## Zr6NiSb2 (P-62m)
PBE results
calculated E_gap: 0.00 eV

## Zr2Al (Cmmm)
r²SCAN results
calculated E_gap: 0.00 eV
experimental value: Zr2Al (phase not stated): band gap = 0 eV (metallic, no gap)

## Tl2C15F2 (P321)
HSE06 results
calculated E_gap: 0.00 eV

## KAg3Te2 (P-3m1)
HSEsol results
calculated E_gap: 2.04 eV

## TlTeBrCl6 (P3m1)
HSE06 results
calculated E_gap: 3.10 eV

## LiBa2ReN4 (P2_1/m)
HSE06 results
calculated E_gap: 2.83 eV

## CsMgSbF6 (F-43m)
HSE06 results
calculated E_gap: 5.74 eV

## antimony telluride iodide (P3m1)
HSE06 results
calculated E_gap: 1.33 eV
experimental value: SbTeI (phase not stated): optical gap = 1.28 eV (in the basal plane, E perpendicular to c)

## strontium metavanadate (Cmce)
r2SCAN+rVV10 results
calculated E_gap: 3.32 eV

## Rb2Ag2SiTe4 (Ccce)
HSE06 results
calculated E_gap: 1.88 eV

## KBaCu4O4 (I-4m2)
PBEsol results
calculated E_gap: 0.00 eV

## dimagnesium plumbide (Fm-3m)
HSE06 results
calculated E_gap: 0.23 eV

## Li2Tl2HfSe4 (P4_2/nnm)
HSE06 results
calculated E_gap: 2.48 eV

## KTbTe4 (P4/nbm)
HSE06 results
remark: 4f levels left out
calculated E_gap: 0.68 eV

## BGGSe (P1)
HSEsol results
calculated E_gap: 2.76 eV
experimental value: BaGa2GeSe6 (trigonal, R3): band gap = 2.22 eV

## calcium carbodiimide (Pnnm)
HSE06 results
calculated E_gap: 5.61 eV